Calculated properties

## ScVO2(TeO3)2 (#14)
DFT-r2SCAN results
phonon mean-free-path at a normalised accumulated thermal conductivity of 0.5 at room temperature (Peierls–Boltzmann equation, r²SCAN): 3.7 nm
mean κ_lat at room temperature with no phonon–isotope scattering (r2SCAN phonon BTE): 1.03 W m⁻¹ K⁻¹
four-phonon contribution to the total scattering rate of heat-carrying phonons at room temperature (BTE, r2SCAN): 24.7 %
r2SCAN-BTE phonon thermal conductivity at room temperature, maximised over all directions: 1.36 W m⁻¹ K⁻¹

## EuF2 (#225)
DFT-r2SCAN results
phonon mean-free-path at a normalised accumulated thermal conductivity of 0.5 at room temperature (Peierls–Boltzmann equation, r²SCAN): 26.2 nm
four-phonon contribution to the total scattering rate of heat-carrying phonons at room temperature (BTE, r2SCAN): 7.6 %

## SrMnSbF (#129)
DFT-r2SCAN results
phonon mean-free-path at a normalised accumulated thermal conductivity of 0.5 at room temperature (Peierls–Boltzmann equation, r²SCAN): 20.5 nm
four-phonon contribution to the total scattering rate of heat-carrying phonons at room temperature (BTE, r2SCAN): 7.6 %

## ScNbO2(SeO3)2 (#14)
DFT-r2SCAN results
phonon mean-free-path at a normalised accumulated thermal conductivity of 0.5 at room temperature (Peierls–Boltzmann equation, r²SCAN): 1.3 nm
mean κ_lat at room temperature with no phonon–isotope scattering (r2SCAN phonon BTE): 0.95 W m⁻¹ K⁻¹
four-phonon contribution to the total scattering rate of heat-carrying phonons at room temperature (BTE, r2SCAN): 34.2 %
r2SCAN-BTE phonon thermal conductivity at room temperature, maximised over all directions: 1.16 W m⁻¹ K⁻¹

## GdV2O4 (#141)
DFT-r2SCAN results
phonon mean-free-path at a normalised accumulated thermal conductivity of 0.5 at room temperature (Peierls–Boltzmann equation, r²SCAN): 31.6 nm
four-phonon contribution to the total scattering rate of heat-carrying phonons at room temperature (BTE, r2SCAN): 7.6 %
fraction of bulk lattice thermal conductivity retained at a grain size of 50 nm at room temperature (r2SCAN): 60.9 %

## MnSbSe2Cl (C2/m)
DFT-r2SCAN results
phonon mean-free-path at a normalised accumulated thermal conductivity of 0.5 at room temperature (Peierls–Boltzmann equation, r²SCAN): 9.2 nm
four-phonon contribution to the total scattering rate of heat-carrying phonons at room temperature (BTE, r2SCAN): 9.2 %

## YMoN2 (Pnma)
DFT-r2SCAN results
phonon mean-free-path at a normalised accumulated thermal conductivity of 0.5 at room temperature (Peierls–Boltzmann equation, r²SCAN): 61.1 nm
four-phonon contribution to the total scattering rate of heat-carrying phonons at room temperature (BTE, r2SCAN): 2.1 %

## SrGa12O19 (#186)
DFT-r2SCAN results
phonon mean-free-path at a normalised accumulated thermal conductivity of 0.5 at room temperature (Peierls–Boltzmann equation, r²SCAN): 3.4 nm
four-phonon contribution to the total scattering rate of heat-carrying phonons at room temperature (BTE, r2SCAN): 9.8 %

## Ca2LaFe2GaO8 (#6)
DFT-r2SCAN results
phonon mean-free-path at a normalised accumulated thermal conductivity of 0.5 at room temperature (Peierls–Boltzmann equation, r²SCAN): 35.8 nm
four-phonon contribution to the total scattering rate of heat-carrying phonons at room temperature (BTE, r2SCAN): 6.2 %

## Gd6NiTe2 (#189)
DFT-r2SCAN results
phonon mean-free-path at a normalised accumulated thermal conductivity of 0.5 at room temperature (Peierls–Boltzmann equation, r²SCAN): 15.1 nm
four-phonon contribution to the total scattering rate of heat-carrying phonons at room temperature (BTE, r2SCAN): 6.3 %

## PrGeH (#63)
DFT-r2SCAN results
phonon mean-free-path at a normalised accumulated thermal conductivity of 0.5 at room temperature (Peierls–Boltzmann equation, r²SCAN): 35.2 nm
four-phonon contribution to the total scattering rate of heat-carrying phonons at room temperature (BTE, r2SCAN): 8.5 %

## ordered In0.75Al0.25Bi (#215)
DFT-r2SCAN results
phonon mean-free-path at a normalised accumulated thermal conductivity of 0.5 at room temperature (Peierls–Boltzmann equation, r²SCAN): 212.5 nm
four-phonon contribution to the total scattering rate of heat-carrying phonons at room temperature (BTE, r2SCAN): 43.6 %

## CaAl12O19 (P63mc)
DFT-r2SCAN results
phonon mean-free-path at a normalised accumulated thermal conductivity of 0.5 at room temperature (Peierls–Boltzmann equation, r²SCAN): 3.1 nm
four-phonon contribution to the total scattering rate of heat-carrying phonons at room temperature (BTE, r2SCAN): 10.5 %

## NaLa6OsI12 (#148)
DFT-r2SCAN results
phonon mean-free-path at a normalised accumulated thermal conductivity of 0.5 at room temperature (Peierls–Boltzmann equation, r²SCAN): 30.4 nm
four-phonon contribution to the total scattering rate of heat-carrying phonons at room temperature (BTE, r2SCAN): 15.0 %

## Ga2SbP (R3m)
DFT-r2SCAN results
phonon mean-free-path at a normalised accumulated thermal conductivity of 0.5 at room temperature (Peierls–Boltzmann equation, r²SCAN): 204.1 nm
four-phonon contribution to the total scattering rate of heat-carrying phonons at room temperature (BTE, r2SCAN): 11.4 %

## PtTe (#131)
DFT-r2SCAN results
phonon mean-free-path at a normalised accumulated thermal conductivity of 0.5 at room temperature (Peierls–Boltzmann equation, r²SCAN): 102.8 nm
four-phonon contribution to the total scattering rate of heat-carrying phonons at room temperature (BTE, r2SCAN): 9.1 %

## La2InTe (#63)
DFT-r2SCAN results
phonon mean-free-path at a normalised accumulated thermal conductivity of 0.5 at room temperature (Peierls–Boltzmann equation, r²SCAN): 29.5 nm
four-phonon contribution to the total scattering rate of heat-carrying phonons at room temperature (BTE, r2SCAN): 14.6 %

## Rh3Ge5 (#14)
DFT-r2SCAN results
phonon mean-free-path at a normalised accumulated thermal conductivity of 0.5 at room temperature (Peierls–Boltzmann equation, r²SCAN): 25.5 nm
four-phonon contribution to the total scattering rate of heat-carrying phonons at room temperature (BTE, r2SCAN): 6.7 %

## Pt2InSe3 (#164)
DFT-r2SCAN results
phonon mean-free-path at a normalised accumulated thermal conductivity of 0.5 at room temperature (Peierls–Boltzmann equation, r²SCAN): 22.9 nm
four-phonon contribution to the total scattering rate of heat-carrying phonons at room temperature (BTE, r2SCAN): 9.2 %
r2SCAN isotope effect P = (κ_pure − κ_nat)/κ_nat on the lattice thermal conductivity at room temperature: 1.53 %

## Y4AuTe3 (#65)
r2SCAN+rVV10 results
phonon mean-free-path at a normalised accumulated thermal conductivity of 0.5 at room temperature (Peierls–Boltzmann equation, r²SCAN): 24.4 nm
four-phonon contribution to the total scattering rate of heat-carrying phonons at room temperature (BTE, r2SCAN): 11.1 %

## HgSiSb2 (I-42d)
r2SCAN+rVV10 results
phonon mean-free-path at a normalised accumulated thermal conductivity of 0.5 at room temperature (Peierls–Boltzmann equation, r²SCAN): 27.5 nm
four-phonon contribution to the total scattering rate of heat-carrying phonons at room temperature (BTE, r2SCAN): 28.2 %

## La2SnTe (#15)
r2SCAN+rVV10 results
phonon mean-free-path at a normalised accumulated thermal conductivity of 0.5 at room temperature (Peierls–Boltzmann equation, r²SCAN): 51.7 nm
four-phonon contribution to the total scattering rate of heat-carrying phonons at room temperature (BTE, r2SCAN): 15.4 %

## BaTe4O9 (#15)
DFT-r2SCAN results
phonon mean-free-path at a normalised accumulated thermal conductivity of 0.5 at room temperature (Peierls–Boltzmann equation, r²SCAN): 9.7 nm
four-phonon contribution to the total scattering rate of heat-carrying phonons at room temperature (BTE, r2SCAN): 12.6 %

## Cu3BS4 (#121)
r2SCAN+rVV10 results
phonon mean-free-path at a normalised accumulated thermal conductivity of 0.5 at room temperature (Peierls–Boltzmann equation, r²SCAN): 127.3 nm
four-phonon contribution to the total scattering rate of heat-carrying phonons at room temperature (BTE, r2SCAN): 10.0 %

## Sr2MnAs2 (#72)
r2SCAN+rVV10 results
phonon mean-free-path at a normalised accumulated thermal conductivity of 0.5 at room temperature (Peierls–Boltzmann equation, r²SCAN): 24.5 nm
four-phonon contribution to the total scattering rate of heat-carrying phonons at room temperature (BTE, r2SCAN): 7.1 %

## Ce3VO6 (#148)
DFT-r2SCAN results
phonon mean-free-path at a normalised accumulated thermal conductivity of 0.5 at room temperature (Peierls–Boltzmann equation, r²SCAN): 70.1 nm
four-phonon contribution to the total scattering rate of heat-carrying phonons at room temperature (BTE, r2SCAN): 3.0 %

## PdTe (P42/mmc)
DFT-r2SCAN results
phonon mean-free-path at a normalised accumulated thermal conductivity of 0.5 at room temperature (Peierls–Boltzmann equation, r²SCAN): 45.9 nm
four-phonon contribution to the total scattering rate of heat-carrying phonons at room temperature (BTE, r2SCAN): 11.1 %

## HfPS (#71)
DFT-r2SCAN results
phonon mean-free-path at a normalised accumulated thermal conductivity of 0.5 at room temperature (Peierls–Boltzmann equation, r²SCAN): 73.0 nm
four-phonon contribution to the total scattering rate of heat-carrying phonons at room temperature (BTE, r2SCAN): 4.3 %

## Ra3Cr2S6 (#167)
DFT-r2SCAN results
phonon mean-free-path at a normalised accumulated thermal conductivity of 0.5 at room temperature (Peierls–Boltzmann equation, r²SCAN): 24.4 nm
four-phonon contribution to the total scattering rate of heat-carrying phonons at room temperature (BTE, r2SCAN): 4.9 %

## CdSiBi2 (#122)
r2SCAN+rVV10 results
phonon mean-free-path at a normalised accumulated thermal conductivity of 0.5 at room temperature (Peierls–Boltzmann equation, r²SCAN): 10.2 nm
four-phonon contribution to the total scattering rate of heat-carrying phonons at room temperature (BTE, r2SCAN): 29.5 %

## NaPdF3 (#2)
DFT-r2SCAN results
phonon mean-free-path at a normalised accumulated thermal conductivity of 0.5 at room temperature (Peierls–Boltzmann equation, r²SCAN): 12.7 nm
four-phonon contribution to the total scattering rate of heat-carrying phonons at room temperature (BTE, r2SCAN): 17.1 %
r2SCAN isotope effect P = (κ_pure − κ_nat)/κ_nat on the lattice thermal conductivity at room temperature: 0.11 %

## Gd3AlO (Pm-3m)
DFT-r2SCAN results
phonon mean-free-path at a normalised accumulated thermal conductivity of 0.5 at room temperature (Peierls–Boltzmann equation, r²SCAN): 28.2 nm
four-phonon contribution to the total scattering rate of heat-carrying phonons at room temperature (BTE, r2SCAN): 11.7 %